Pt<sub>4</sub>O<sub>4</sub>SeS<sub>3</sub> (P3m1, trigonal)
functional: vdW-DF-cx
enthalpy of mixing ΔH<sub>mix</sub> from the P3m1 end members PtOSe and PtOS: 1.329 meV/atom